Simulation summary

r²SCAN+U shifted to the HSE06 gap gives Fe3Cr2Sb(PO4)6 [P1, No. 1] a theoretical offset of the absorption onset above the band gap of 0.00 eV, an absorption threshold for vertical transitions at α = 10 μm⁻¹ of 4.47 eV, an α_dir(589 nm) of 1.7 per μm and a limiting efficiency of a 0.5-micrometre-thick solar cell based on the direct absorption spectrum of 21.9 %.
r²SCAN shifted to the HSE06 gap gives BiCdS2Br [C2/m, No. 12] a theoretical offset of the absorption onset above the band gap of 0.44 eV, an absorption threshold for vertical transitions at α = 10 μm⁻¹ of 3.29 eV, an α_dir(589 nm) of 0.00 per μm and a limiting efficiency of a 0.5-micrometre-thick solar cell based on the direct absorption spectrum of 4.4 %.
r²SCAN+rVV10 shifted to the HSE06 gap gives K4Au2BiSb (potassium gold bismuth antimonide) [Amm2, No. 38] a theoretical offset of the absorption onset above the band gap of 0.37 eV, an absorption threshold for vertical transitions at α = 10 μm⁻¹ of 2.24 eV, an α_dir(589 nm) of 4.1 per μm and a limiting efficiency of a 0.5-micrometre-thick solar cell based on the direct absorption spectrum of 21.1 %.
r²SCAN shifted to the HSE06 gap+SOC predicts that Na3YSc2Te6 (sodium yttrium scandium telluride) [C2/m, No. 12] has a theoretical offset of the absorption onset above the band gap of 0.77 eV, an absorption threshold for vertical transitions at α = 10 μm⁻¹ of 2.38 eV, an α_dir(589 nm) of 2.0 per μm and a limiting efficiency of a 0.5-micrometre-thick solar cell based on the direct absorption spectrum of 11.6 %.